Calculated properties

crystal	space group	case	method	remark	theoretical Eg [eV]
In2Ga2PAs3	P3m1, trigonal	-	rSCAN	doubtful: the gap is so narrow that the bands may be crossed or inverted	0.1
Ca4PBr5	C2/m, monoclinic	-	DFT-HSE06	-	3.0
Hg4ZnS5	I-4m2, tetragonal	-	DFT-HSE06	-	0.8
SbN9	R-3, rhombohedral	2 GPa	GW (G₀W₀@PBEsol)	-	4.1
Sr2MnPbTe4	P2/m, monoclinic	same cell size and shape as Sr2CaPbTe4	DFT-HSE06	-	2.0
Y2TeSeF2	C2/m	-0.5% biaxial strain in the (010) plane	DFT-HSE06	-	1.6
BaScLiSSe2	Cmcm	+2% biaxial strain in the (100) plane, other dimensions held	DFT-HSE06	-	2.2
TiNi2Pt2	C2/m, monoclinic	-	DFT-PBEsol	-	0.0